Computed values

Crystal  Symmetry  Method  Volume [Å³ per atom]
Al3B3N3PSb2  P31m, trigonal  MACE-MPA-0 (machine-learned potential)  13.8
Ag6Au2Sb  Immm, orthorhombic  r2SCAN+rVV10  18.0
ordered Mg0.5Cd2.5Y4Ag  I4/mmm, tetragonal  DFT (PBEsol)  24.7
Nb5Se4  I4/m, tetragonal  PET-OMat-S (machine-learned potential)  19.2